- Mn2Ni2GeSi (Pmc21): DFT (r2SCAN) E$_{AFM}$ − E$_{FM}$ at the same geometry 44.7 meV per magnetic atom, shift in FM stabilisation energy relative to antiparallel order for each 1% of volume expansion -3.14 meV per magnetic atom, excess volume ΔV/V of the FM configuration over the antiparallel configuration -0.77 %, moment magnitude with parallel spin alignment relative to that with antiparallel alignment 0.97
- FeV2S4 (C2/m): DFT (r2SCAN) E$_{AFM}$ − E$_{FM}$ at the same geometry -74.0 meV per magnetic atom, shift in FM stabilisation energy relative to antiparallel order for each 1% of volume expansion 2.69 meV per magnetic atom, moment magnitude with parallel spin alignment relative to that with antiparallel alignment 1.05, excess volume ΔV/V of the FM configuration over the antiparallel configuration 1.31 %